Compound	Space group	Method	Volume per atom [Å³ per atom]
BaSnTe2	#123	PBEsol	37.1
B27 hafnium monoboride	-	optB88-vdW	13.0
LaGaAl	#38	PBEsol	23.8
Ba2Mg	I4/mmm	vdW-DF2	50.9
ordered AlP0.4As0.2Sb0.4	#160	r2SCAN+SOC	24.4
ordered HfPtSTe2.5Se0.5	#8	r2SCAN	26.6
Nb5W	#12	r2SCAN	17.6
ordered Ga0.5Al0.5P0.25As0.75	#8	PET-OMat-S+D3(BJ) (machine-learned potential)	22.2